Calculated properties

Task: estimate the PBE result for AlFeLa$_{2}$O$_{6}$ [P4/mmm] (12 GPa).
Answer: dilatation ΔV/V -5.460 %

Q: What does LDA give for Co$_{2}$Mn [P$\bar{3}$m1] (2.5 GPa)?
A: The dilatation ΔV/V is -0.763 %.

Task: estimate the PBE+D3(BJ) result for MoVS$_{2}$Se$_{2}$ [P$\bar{6}$m2] (1.5 GPa).
Answer: dilatation ΔV/V -2.824 %

Q: What does PBE give for AlRu$_{3}$W$_{3}$Si$_{2}$ [P$\bar{6}$2m] (8 GPa)?
A: The dilatation ΔV/V is -3.154 %.

Q: What does PBE give for Hf$_{2}$CSi [R$\bar{3}$m] (8 GPa)?
A: The dilatation ΔV/V is -4.445 %.

Q: What does PBE give for YNbO4 [P-4m2] (at 16 GPa)?
A: The dilatation ΔV/V is -7.966 %.

Q: What does r2SCAN give for Ga2AsBi [P-4m2] (at 2 GPa)?
A: The dilatation ΔV/V is -3.373 %.

Task: estimate the PBEsol result for L10 PtNi [P4/mmm] (at 8 GPa).
Answer: dilatation ΔV/V -2.820 %

Task: estimate the PBE result for NbAlO$_{4}$ [P$\bar{4}$m2] (4 GPa).
Answer: dilatation ΔV/V -2.212 %

Task: estimate the r2SCAN result for AlScLa$_{2}$O$_{6}$ [P4/mmm] (6 GPa).
Answer: dilatation ΔV/V -2.955 %

Q: What does r2SCAN give for 312 MAX phase Ti$_{3}$C$_{2}$Ge (4.5 GPa)?
A: The dilatation ΔV/V is -2.254 %.

Task: estimate the PBEsol result for Co$_{2}$OS [P$\bar{6}$m2] (10 GPa).
Answer: dilatation ΔV/V -4.041 %

Task: estimate the PBE result for Ta3VS10 [P4mm] (at 3 GPa).
Answer: dilatation ΔV/V -5.946 %

Q: What does PBE give for VNbN2 [P3m1] (at 3 GPa)?
A: The dilatation ΔV/V is -1.327 %.

Q: What does r2SCAN give for ordered InGa$_{0.5}$Al$_{0.5}$S$_{3}$ [P$\bar{6}$m2] (0.5 GPa)?
A: The dilatation ΔV/V is -0.579 %.

Task: estimate the r2SCAN result for HfMoN2 [P-6m2] (at 5 GPa).
Answer: dilatation ΔV/V -1.563 %

Q: What does PBE+D3(BJ) give for MgSnO2 [P4mm] (at 4 GPa)?
A: The dilatation ΔV/V is -9.641 %.

Q: What does r2SCAN give for MgScSe2I [I-4m2] (at 3 GPa)?
A: The dilatation ΔV/V is -6.107 %.

Task: estimate the PBEsol result for NiCo$_{2}$Si$_{6}$ [P$\bar{3}$m1] (8 GPa).
Answer: dilatation ΔV/V -3.814 %

Task: estimate the r2SCAN+rVV10 result for B$_{2}$NP [P$\bar{6}$m2] (3 GPa).
Answer: dilatation ΔV/V -7.768 %

Q: What does PBEsol give for SnHfO$_{4}$ [P$\bar{4}$m2] (15 GPa)?
A: The dilatation ΔV/V is -6.819 %.

Q: What does PBEsol give for ordered SrZr$_{0.5}$Ti$_{0.5}$O$_{3}$ [P4/mmm] (4 GPa)?
A: The dilatation ΔV/V is -2.199 %.

Q: What does PBE give for Nb$_{2}$Se$_{5}$ [I4/mmm] (2 GPa)?
A: The dilatation ΔV/V is -4.898 %.

Q: What does LDA give for ordered Zr$_{0.5}$Ti$_{0.5}$S$_{2}$ [P$\bar{4}$m2] (4 GPa)?
A: The dilatation ΔV/V is -3.437 %.